Calculated properties

A (110)-oriented surface of calcium hexaboride (CaB6) (Pm-3m) (8.8 Å thick) was studied in PBEsol, where its work function φ equals 5.11 eV. When CaB6 (Pm-3m) is measured, the work function is 2.9 eV (thermionic emission).
A (110)-oriented film of Co1 Hf1 Si1 (roughly 8 angstroms thick, using the ordered phase's crystallographic axes, outermost cobalt atoms replaced by platinum) was studied in r²SCAN+rVV10, where its work function φ equals 4.39 eV.
Within PBEsol, the (111) surface of L12 NbRu3 (Pm-3m) (9.0 Å film) is found to have a work function φ of 4.77 eV.
A sheet of PdAs2 (I4/mmm) (5 layers) was studied in rev-vdW-DF2, where its work function φ equals 4.71 eV.
Within revPBE, a (111)-oriented film of Fe1 Ni3 (thickness ≈ 10 Å) is found to have a work function φ of 4.57 eV.
A (100) film of PdNiGeSi (about 8 Å thick (on the ordered crystal's own axes), with Ta for the outermost Ge) was studied in PBE, where its work function φ equals 4.35 eV.
Within WC, a (11-20)-oriented surface of bismuth antimonide (BiSb) (R3m) (4.4 Å thick) (remark: doubtful) is found to have a work function φ of 4.35 eV.
A (100)-oriented surface of FeB-type hafnium monosilicide (13.7 Å thick) was studied in PBE, where its work function φ equals 2.76 eV.
The (110) surface of B2 CoAl (Pm-3m) (6.0 Å film) was studied in LDA, where its work function φ equals 5.05 eV.
Within PBEsol, a (110)-oriented surface of Heusler LiPd2Ge (8.5 Å thick) is found to have a work function φ of 4.29 eV.
Within PBEsol, a (100)-oriented surface of C1 N2 Ti3 (C2/m) (4.5 Å thick) is found to have a work function φ of 3.82 eV.
A (100)-oriented surface of As1 Nb1 Si1 (P4/nmm) (8.8 Å thick) was studied in r2SCAN, where its work function φ equals 4.54 eV.
A (11-20)-oriented surface of molybdenum phosphide (MoP) (P-6m2) (4.9 Å thick) was studied in PBE, where its work function φ equals 4.70 eV.
The (010) surface of CoAl6 (Immm) (9.4 Å film) was studied in LDA, where its work function φ equals 4.31 eV.
Within PBEsol, a (110)-oriented surface of monoclinic Nb6C5 (4.5 Å thick) is found to have a work function φ of 3.40 eV.
A (010)-oriented surface of beta-tungsten diphosphide (11.1 Å thick) was studied in PW91, where its work function φ equals 5.00 eV.
A (010)-oriented surface of ordered ZrSi0.5Ge0.5 (P2_1/m) (3.9 Å thick) was studied in r2SCAN, where its work function φ equals 3.92 eV.
A (110)-oriented surface of alpha-molybdenum disilicide (I4/mmm) (6.8 Å thick) was studied in AM05, where its work function φ equals 4.16 eV. Measurements on MoSi2 (I4/mmm) find a work function of 4.5 eV.
A (100)-oriented surface of Mo1 Si6 W2 (C2/m) (11.7 Å thick) was studied in r²SCAN+SOC, where its work function φ equals 4.54 eV.
Within revPBE, a (001) film of HfNi4As2 (about 8 Å thick (on the ordered crystal's own axes)) is found to have a work function φ of 4.27 eV.
A (110)-oriented surface of C2 Ta1 V1 (P4/mmm) (4.4 Å thick) was studied in r2SCAN, where its work function φ equals 3.46 eV.
Within r2SCAN, a (010)-oriented surface of C1 N1 Nb4 (P2_1/m) (4.7 Å thick) is found to have a work function φ of 3.51 eV.
Within PBEsol, a (11-20)-oriented surface of Ag1 Co1 (P-6m2) (5.3 Å thick) is found to have a work function φ of 4.38 eV.
A (100)-oriented surface of Cu2 Sb2 Sr1 (P4/nmm) (9.2 Å thick) was studied in r2SCAN, where its work function φ equals 4.11 eV.